Computed values

formula	symmetry	system	method	result
rhombohedral ordered Mg0.75Cd0.25Te0.25S0.75	No. 160	under uniaxial strain of -0.5% in the [11-20] direction	SCAN+rVV10	energy relative to the unstrained cell 0.547 meV/atom; uniaxial stress, positive in tension -0.166 GPa
Sr2SiGeO6	P21	-	GW (G0W0 from HSE06)	theoretical band gap 7.0 eV